Simulation summary

formula	space group	case	lab value	functional	calculated band gap [eV]
cesium bismuthide	Fm-3m, cubic	at 2 gigapascals	Cs3Bi (phase not stated) at ambient pressure: band gap = 0.5 eV	PBE+D3(BJ)	0.86